Calculated properties

gas-phase dissociative ionization e⁻ + GeMe(NH2)3 → Ge(NH2)3⁺ + CH3 + 2 e⁻; ωB97M-V//ωB97X-D3(BJ) (remark: not checked against measurements); thermodynamic threshold (T = 0 K) 9.36 eV
reaction CoO(OH)(g) + e⁻ → CoO(g) + OH⁺(g) + 2e⁻; r2SCAN-D4//ωB97X-D3(BJ) (remark: not checked against measurements); thermodynamic threshold (T = 0 K) 17.03 eV
dissociative (e,2e) reaction of gas-phase CrO2H2 leading to neutral Cr(O)H2 and the O⁺ ion; r2SCAN-D4//ωB97X-D3(BJ) (remark: not checked against measurements; the double hybrid and the other functionals disagree); thermodynamic threshold (T = 0 K) 19.15 eV
gas-phase dissociative electron attachment e⁻ + VEtCl3 → VEtCl2 + Cl⁻; r2SCAN-D4//ωB97X-D3(BJ) (remark: not checked against measurements); thermodynamic threshold (T = 0 K) 0.11 eV
gas-phase dissociative ionization e⁻ + Hdmamp → (CH3)2NCH2C(CH3)2 + OH⁺ + 2 e⁻, parent molecule: 1-dimethylamino-2-methyl-2-propanol; PBE0-D3(BJ)//ωB97X-D3(BJ); thermodynamic threshold (T = 0 K) 16.78 eV
gas-phase dissociative ionization e⁻ + ZnEt2(NCMe) → ZnEt2 + MeCN⁺ + 2 e⁻, NCMe: acetonitrile; PBE0-D3(BJ)//ωB97X-D3(BJ) (remark: not checked against measurements); thermodynamic threshold (T = 0 K) 11.99 eV
gas-phase ion-pair formation e⁻ + GaMe(PH3) → Ga(PH3)⁺ + CH3⁻ + e⁻; PBE0-D3(BJ)//ωB97X-D3(BJ) (remark: not checked against measurements); thermodynamic threshold (T = 0 K) 7.92 eV
the gas-phase dissociative ionization e⁻ + Ru(acac) → Ru⁺ + acac + 2 e⁻, acac: acetylacetonato; PBE0-D3(BJ)//ωB97X-D3(BJ) (remark: not checked against measurements; a ground state's spin is unsure; an atom's spin-orbit lowering may be too small); thermodynamic threshold (T = 0 K) 10.52 eV
the gas-phase dissociative ionization e⁻ + HC3N → NCC⁺ + CH + 2 e⁻, parent molecule: cyanoacetylene; r2SCAN-D4//ωB97X-D3(BJ); thermodynamic threshold (T = 0 K) 20.43 eV
I-atom loss on electron ionization of gaseous SiH3I (products: SiH3⁺ + I + 2 e⁻); CCSD(T)//ωB97X-D3(BJ) (remark: not checked against measurements); thermodynamic threshold (T = 0 K) 11.16 eV
the gas-phase ion-pair formation e⁻ + PCl2(OEt) → PCl(OEt)⁺ + Cl⁻ + e⁻; r2SCAN-D4//ωB97X-D3(BJ) (remark: not checked against measurements); thermodynamic threshold (T = 0 K) 7.39 eV
gas-phase dissociative electron attachment e⁻ + AsCl2(NEtMe) → AsCl(NEtMe) + Cl⁻; r2SCAN-D4//ωB97X-D3(BJ) (remark: not checked against measurements); thermodynamic threshold (T = 0 K) -0.24 eV
gas-phase dissociative ionization e⁻ + InBr3(py) → InBr3 + pyridine⁺ + 2 e⁻, py: pyridine; PBE0-D3(BJ)//ωB97X-D3(BJ) (remark: not checked against measurements); thermodynamic threshold (T = 0 K) 10.25 eV
gas-phase dissociative ionization e⁻ + PtCp(OH) → Pt(OH) + Cp⁺ + 2 e⁻; PBE0-D3(BJ)//ωB97X-D3(BJ) (remark: not checked against measurements); thermodynamic threshold (T = 0 K) 11.63 eV
the gas-phase ion-pair formation e⁻ + AlF(OH) → AlF⁺ + OH⁻ + e⁻; PBE0-D3(BJ)//ωB97X-D3(BJ) (remark: not checked against measurements); thermodynamic threshold (T = 0 K) 11.30 eV
gas-phase dissociative ionization e⁻ + n-C5H12 → CH3CH2CH2CH2CH2 + H⁺ + 2 e⁻, parent molecule: pentane; r2SCAN-D4//ωB97X-D3(BJ); thermodynamic threshold (T = 0 K) 17.68 eV
electron attachment to an isolated AlCl(NH2) molecule with dissociation into neutral AlCl and the NH2⁻ anion; PBE0-D3(BJ)//ωB97X-D3(BJ) (remark: not checked against measurements); thermodynamic threshold (T = 0 K) 1.98 eV
reaction Zr(O)H2(g) + e⁻ → ZrH2⁻(g) + O(g); ωB97M-V//ωB97X-D3(BJ) (remark: not checked against measurements); thermodynamic threshold (T = 0 K) 7.15 eV
gas-phase dissociative electron attachment e⁻ + TiMeF → TiMe⁻ + F; ωB97M-V//ωB97X-D3(BJ) (remark: not checked against measurements); thermodynamic threshold (T = 0 K) 5.65 eV
gas-phase dissociative electron attachment e⁻ + SiH3(NsBu2) → SiH3 + NsBu2⁻; r2SCAN-D4//ωB97X-D3(BJ) (remark: not checked against measurements); thermodynamic threshold (T = 0 K) 2.57 eV
gas-phase dissociative ionization e⁻ + SeH(NEtMe) → Se(NEtMe) + H⁺ + 2 e⁻; ωB97M-V//ωB97X-D3(BJ) (remark: not checked against measurements); thermodynamic threshold (T = 0 K) 16.17 eV
the gas-phase dissociative electron attachment e⁻ + HfCl3(OH) → HfCl3⁻ + OH; PBE0-D3(BJ)//ωB97X-D3(BJ) (remark: not checked against measurements); thermodynamic threshold (T = 0 K) 4.43 eV
the gas-phase dissociative electron attachment e⁻ + IrCp(SMe2) → Ir(SMe2)⁻ + Cp; r2SCAN-D4//ωB97X-D3(BJ) (remark: not checked against measurements; a ground state's spin is unsure); thermodynamic threshold (T = 0 K) 2.91 eV
the gas-phase dissociative ionization e⁻ + SiMe2(NH2)2 → SiMe(NH2)2 + CH3⁺ + 2 e⁻; r2SCAN-D4//ωB97X-D3(BJ) (remark: not checked against measurements); thermodynamic threshold (T = 0 K) 13.78 eV
dissociative (e,2e) reaction of gas-phase CH3CHF leading to neutral CH3CH and the F⁺ ion, parent molecule: 1-fluoroethyl radical; r2SCAN-D4//ωB97X-D3(BJ) (remark: not checked against measurements; a ground state's spin is unsure); thermodynamic threshold (T = 0 K) 22.65 eV
reaction SiClI3(g) + e⁻ → SiClI2⁻(g) + I(g); r2SCAN-D4//ωB97X-D3(BJ) (remark: not checked against measurements); thermodynamic threshold (T = 0 K) -0.21 eV
electron attachment to an isolated WO(OH)2 molecule with dissociation into neutral WO(OH) and the OH⁻ anion; B2GP-PLYP-D3(BJ)//ωB97X-D3(BJ) (remark: not checked against measurements); thermodynamic threshold (T = 0 K) 3.67 eV
dissociative electron attachment to gas-phase CoCl yielding Cl⁻ and Co; ωB97M-V//ωB97X-D3(BJ) (remark: not checked against measurements; the double hybrid and the other functionals disagree); thermodynamic threshold (T = 0 K) 0.57 eV
gas-phase dissociative ionization e⁻ + AlH(NMe2)2 → AlH(NMe2) + NMe2⁺ + 2 e⁻; ωB97M-V//ωB97X-D3(BJ) (remark: not checked against measurements; a ground state's spin is unsure; the ion is taken intact, though it has a lower isomer); thermodynamic threshold (T = 0 K) 12.81 eV
dissociative (e,2e) reaction of gas-phase CH2Cl leading to neutral CHCl and the H⁺ ion; r2SCAN-D4//ωB97X-D3(BJ) (remark: not checked against measurements; a ground state's spin is unsure); thermodynamic threshold (T = 0 K) 18.02 eV
gas-phase dissociative electron attachment e⁻ + InMe2Et → InMeEt⁻ + CH3; CCSD(T)//ωB97X-D3(BJ) (remark: not checked against measurements); thermodynamic threshold (T = 0 K) 1.36 eV
gas-phase dissociative ionization e⁻ + MoMeF5 → MoMeF4 + F⁺ + 2 e⁻; B2GP-PLYP-D3(BJ)//ωB97X-D3(BJ) (remark: not checked against measurements); thermodynamic threshold (T = 0 K) 20.59 eV